Simulation summary

Ga2In4P3As3 (Cm, monoclinic)
functional: PET-OMat-S (machine-learned potential)
formation energy per atom: -0.3 eV atom⁻¹

Ga5InN6 (P3m1, trigonal)
functional: vdW-DF
formation energy per atom: -0.4 eV atom⁻¹